Y3InRh4O12 (space group No. 6) (gap: own, wavelength: 193, period: 100, width: 30, height: 150) was studied in r2SCAN with the gap of VASP's r2SCAN, with independent particles, where its film refractive index at 193 nm equals 2.05 and its k (film, λ = 193 nm) equals 1.39. Experiment gives WS2 (P63/mmc) a density of 7.5 g/cm³ (hexagonal, 298 K). 2H-tungsten(IV) sulfide was studied in rev-vdW-DF2, where its crystal density equals 7.61 g/cc and its ΔE vs. competing phases equals -893 meV per atom. AgRh2Ir3Sb4Te2Se6 (space group P3) was studied in r2SCAN+rVV10, where its crystal density equals 9.34 g/cc, its ΔE vs. competing phases equals 51 meV per atom, its cohesive energy equals 4.33 eV per atom and its electronic DOS g(E_F) equals 0.18 per eV per atom. Within r2SCAN, the (110) face of ZnSi2PN5 (space group No. 8) (remark: may be polar) is found to have a surface energy of 2.1 J m-2. Within r2SCAN, CaRe2N4 (space group No. 58) (temperature: 300) is found to have a r2SCAN BTE lattice thermal conductivity along c at 300 K of 34.49 W/m·K. Within HSE06, Zn2GaO2N (space group No. 36) is found to have a formation energy from the elements of -1.2 eV per atom. CsMgAlF6 (space group No. 74) (temperature: 300) was studied in r2SCAN, where its r2SCAN Boltzmann-transport lattice thermal conductivity κ_l along the best-conducting direction at 300 K equals 2.85 W/m·K, its r2SCAN-BTE orientationally averaged lattice thermal conductivity at 300 K in the isotopically pure limit equals 2.29 W/m·K, its Γ_4ph/Γ_total of heat-carrying phonons at 300 K (r2SCAN, BTE) equals 17.0 %, its phonon mean free path at which the normalized cumulative κ_L reaches 0.5 (BTE with r2SCAN, T = 300 K) equals 2.6 nm, its phononic thermal conductivity κ_ph parallel to the crystallographic a axis at 300 K from the BTE at the r2SCAN level equals 2.85 W/m·K and its lattice thermal conductivity along the b axis at 300 K (BTE, r2SCAN) equals 2.07 W/m·K. Within r2SCAN, Ti2GaN (space group P63/mmc) is found to have a net magnetization of 0.0 μB/atom.